Calculated properties

| Compound | Space group | Theory | Gutzwiller mass enhancement m*/m | Sommerfeld coefficient γ per formula unit in the Gutzwiller approximation [mJ/(mol K²)] | RMS local magnetic moment along one axis on the most magnetic site (Gutzwiller approximation) [Bohr magnetons] |
|---|---|---|---|---|---|
| MnTi2 | I4/mmm, No. 139 | r2SCAN+Gutzwiller | 1.08 | 9.7 | 1.61 |